Computed values

When the (10-10) face of Ti2TaRu6Al3 (space group P-3m1) (7.4 Å film) is calculated with GGA-PBEsol, the work function φ is 4.22 eV.
When Tl2MnSiSe4 (space group I-42m) is calculated with GGA-PBEsol (remark: not the ground state), the largest atomic spin magnetic moment is 4.231 μB.
We ran PET-OMat-S (machine-learned potential) on FeCo4Pd3Pt2 (space group Pmmm) and found that its transverse elastic wave velocity in the polycrystal is 2.620 km s⁻¹ and its elastic Debye temperature θ_D is 363.9 K.
We ran HSE12 on the (100) face of Mn4Co3Ni (space group I4/mmm) (4.0 Å film) (remark: doubtful: it includes the strain energy of another functional's geometry) and found that its surface energy σ is 1.32 J m⁻².
We ran DFT-LDA on the (11-20) surface of Cd4SnS4Se (space group R3m) (5.8 Å film) (remark: doubtful: the cell's symmetry or starting geometry may have kept it from a lower structure) and found that its work function φ is 4.95 eV.
When La(Zr) in Zr2Si (space group I4/mcm) (1 in 16) is calculated with PET-OMat-S (machine-learned potential), the ΔE_sub is 1.56 eV.
When the (100) face of VPd7 (space group I4/mmm) (5.8 Å film) is calculated with r²SCAN, the density of states within about 0.2 eV of the Fermi energy is 0.996 states/eV per atom, the spin polarisation near the Fermi level is 32.64 % and the largest atomic spin magnetic moment is 1.949 μB.
When Ni substituting for Zn (next to 4 Al and 8 Zn) in Zn3Al (space group P4/mmm) (1 in 24) is calculated with PET-OMat-S (machine-learned potential), the ΔE_sub is -0.69 eV.
When Sb(P)^× (site 3 of 3) in In6P3As2Sb (space group P1) (36-atom cell, from the pure elements) is calculated with r²SCAN, the energy of formation is 0.33 eV.
We ran HSE on the (11-20) face of Y2SnC (space group R-3m) (7.2 Å film) (remark: doubtful: it includes the strain energy of another functional's geometry) and found that its surface energy σ is 1.25 J m⁻².
When Ti3Rh (space group Cmcm) is calculated with HSE (remark: doubtful: it includes the strain energy of another functional's geometry), the E_f is -0.53 eV/atom.
When TiNbCo4Al2 (space group P-4m2) is calculated with HSE12s, the density of states within about 0.4 eV of the Fermi energy is 0.615 states/eV per atom.
When N(i)^× in BaSr (space group P63/mmc) (36-atom cell) is calculated with DFT-LDA, the density of states within about 0.4 eV of the Fermi energy is 1.247 states/eV per atom.
When Cu(Zn) in Hf2Co2Pt2ZnAl (space group P-4m2) (1 in 4) is calculated with GGA-PBEsol, the density of states within about 0.4 eV of the Fermi energy is 0.575 states/eV per atom, the spin polarisation near the Fermi level is -6.76 % and the largest atomic spin magnetic moment is 1.054 μB.
We ran MACE-MPA-0 (machine-learned potential) on Sn(Al) in Ta5AlSi2 (space group Fmmm) (1 in 4) and found that its ΔE_sub is 0.86 eV.
When CaCu8As4 (space group I4/m) is calculated with optPBE-vdW, the density of states within about 0.4 eV of the Fermi energy is 0.312 states/eV per atom.